Simulation summary

Within PET-MAD-S 1.6 (machine-learned potential), AlPd2Ba (space group Pmmn) is found to have a bulk elastic modulus of 45 GPa. Within optB88-vdW, Cd substituting for Au in Y2AuZn (space group P4/mmm) (1 in 8) is found to have a density of states N(E) averaged over approximately EF ± 0.4 eV of 0.788 states/eV per atom. UO2Cl2 (uranyl dichloride) (space group R-3m) was studied in MS2 (remark: doubtful), where its harmonic mean of the directional hole effective masses equals 1.986 m0. Within GAM, AgCu3Al2 (space group P3m1) is found to have a density of states N(E) averaged over approximately EF ± 0.4 eV of 0.285 states/eV per atom. Within DFT (r2SCAN), Si substituting for P (next to 3 Al and 1 In) in InAl2P2Sb (space group P3m1) (25% Si) is found to have a density of states N(E) averaged over approximately EF ± 0.4 eV of 0.165 states/eV per atom. Within DFT (r2SCAN), a (001) slab of NbTa2C3 (space group Cmcm) (d_slab = 8.9 Å) is found to have a γ_surf of 1.6 J m-2. Within DFT (PBEsol), a (10-10) film of LuAgSn (about 8 Å thick) is found to have an electron work function of 4.6 eV. Within vdW-DF2, a (010) surface slab of NiPt5 (around 12 angstroms thick, outermost platinum swapped out for copper) is found to have a magnetic moment per atom of 0.2 μB per atom. A Te-for-Se substitution (6-fold site) in Al2Ca2Se5 (space group P-3m1) (1/20 substitution) was studied in DD-r2SCANH, where its computed largest eigenvalue gap in the neighborhood of the Fermi level equals 2.034 eV and its computed energy gap between occupied and unoccupied states equals 2.034 eV. Within mBEEF, a neutral vacancy on the O sublattice in RuScK2O6 (space group Fm-3m) (pure-element reservoirs, 40-atom supercell) (remark: doubtful: it includes the strain energy of another functional's geometry) is found to have a defect formation enthalpy ΔHf of 1.7 eV. A (100) slab of Cu2CoZr (space group I4/mmm) (d_slab = 3.6 Å) was studied in hybrid DFT (HSE06), where its density of states N(E) averaged over approximately EF ± 0.2 eV equals 0.695 states/eV per atom. Within hybrid DFT (HSE06), HfPd2O6 (space group P-31m) is found to have a computed band gap Eg of 2.8 eV.